At the Tersoff (force field) level, Ge (germanium) (space group C2/m) shows a lowest zone-center optical phonon frequency (negative if imaginary) of 68.19 cm-1.

At the HSE06 hybrid DFT level, CaCuO₂ (space group Pmmn) shows a mean atomic volume of 11.7 Å^3/atom.

At the PET-OMat-S (machine-learned potential) level, Nb2AgO6 (space group P-1) shows a Hill-averaged shear modulus G_H of 42.59 GPa, a Hill-averaged Young's modulus of 111.4 GPa, a Poisson's ratio (Voigt–Reuss–Hill average) of 0.308, a polycrystalline longitudinal elastic wave velocity v_l of 5.463 km s⁻¹, an aggregate shear-wave velocity V_S of 2.876 km s⁻¹ and a θ_D from elastic constants of 397.6 K.

At the MACE-MPA-0 (machine-learned potential) level, La2CoAuC (space group P4/mmm) shows an E_form of -0.49 eV/atom.

At the PET-MAD-S 1.6+D3(BJ) (machine-learned potential) level, ordered Ga₀.₅Al₀.₅Sb₀.₆₂₅As₀.₃₇₅ (space group P3m1) shows an E_form of -0.29 eV/atom.

According to vdW-DF, Zr₃SiO₈ (space group I-42m) (remark: doubtful) has a m_e* of 1.68 m₀.

According to MACE-MPA-0 (machine-learned potential), Sr₃Pb₂O₇ (space group I4/mmm) (remark: without LO-TO splitting) has a highest-frequency Γ mode without LO–TO splitting of 599 cm-1.

According to r2SCAN meta-GGA, IrTi₄Al₅ (space group P4/mmm) has a compression modulus of 135 GPa.